First-principles data

Cs2H2F3Cl [Fmm2, orthorhombic] by r²SCAN → electron mass parallel to the c-axis 0.45 mₑ, me* along b 0.48 mₑ, electron effective mass along a 0.56 mₑ
NiSr2TeO6 [P21/c, monoclinic] by r2SCAN+U → me* along b 0.39 mₑ, electron effective mass at 23° from [101] 0.44 mₑ, electron effective mass at 12° from [10−1] 0.45 mₑ
CuZnAuF6 [C2/c] by r²SCAN → electron effective mass at 9° from the normal to the ab plane 4.1 mₑ, me* along b 9.2 mₑ, effective mass mn* for electrons 9° away from the a axis 33 mₑ
Li5SiN3 [C2/c, monoclinic] by r²SCAN → effective mass mn* for electrons 3° away from the c axis 0.29 mₑ, me* along b 0.55 mₑ, CB effective mass me* at 3° from the a* direction 0.76 mₑ
lithium molybdate(IV) (Li2MoO3) [C2/m, monoclinic] by r2SCAN+U → me* along b 1.3 mₑ, electron effective mass at 8° from [101] 1.4 mₑ, electron effective mass at 7° from [10−1] 3.1 mₑ
AlEuF5 [Immm, orthorhombic] by r²SCAN → me* along b 0.53 mₑ, electron effective mass along a 0.56 mₑ, electron mass parallel to the c-axis 0.60 mₑ
AgLi2Na3Cl6 [C2/m, monoclinic] by r²SCAN → CB effective mass me* at 9° from the a* direction 0.46 mₑ, me* along b 0.47 mₑ, effective mass mn* for electrons 9° away from the c axis 0.48 mₑ
Tutton's salt (NH4)2Mg(SO4)2·6H2O by r2SCAN+rVV10 → electron effective mass at 6° from [10−1] 0.53 mₑ, CB effective mass me* at 21° from the a* direction 0.54 mₑ, me* along b 0.55 mₑ
Cs2Ca(SeO3)2 [R-3m] by r²SCAN → mn* parallel to the (001) plane 1.8 mₑ, electron mass parallel to the c-axis 5.3 mₑ
SrRb2P2O6 [C2/m, monoclinic] by r²SCAN → CB effective mass me* at 9° from the a* direction 0.55 mₑ, me* along b 0.59 mₑ, effective mass mn* for electrons 9° away from the c axis 0.78 mₑ
CaGeF6 [P312] by r²SCAN → mn* parallel to the (001) plane 0.71 mₑ, electron mass parallel to the c-axis 0.65 mₑ
CsBe2(HPO4)(PO4) [P-1] by r²SCAN → electron effective mass at 17° from [1−1−1] 0.50 mₑ, electron effective mass at 23° from the b axis 0.51 mₑ, CB effective mass me* at 20° from the a* direction 0.54 mₑ